Computed values

## tetragonal NaScHf2O6 (space group I-42m), at 4 GPa
optB86b-vdW results
remark: doubtful
me*: 4.12 m_0

## molybdic oxide, nanosheet, +0.75% biaxial strain in its plane
PBE+SOC results
me*: 0.63 m_0

## monoclinic SnCO4 (space group C2/m)
PW91 results
me*: 0.51 m_0

## monoclinic AlB7N8 (space group Cm), at 2 GPa
vdW-DF-C09 results
me*: 1.78 m_0

## hexagonal perovskite rubidium nickel trichloride, -2.25% biaxial strain in the (0001) plane
DFT (r2SCAN) results
remark: doubtful
me*: 4.63 m_0

## YGaAl2N4 (space group Pmm2)
DFT (PBEsol) results
remark: doubtful: the gap is so narrow that the bands may be inverted
me*: 0.32 m_0

## hexagonal GST-225, -1% uniaxial strain along [11-20]
optB88-vdW results
me*: 0.11 m_0

## natrite (soda ash), +1% uniaxial strain along [001]
DFT (PBEsol) results
me*: 0.61 m_0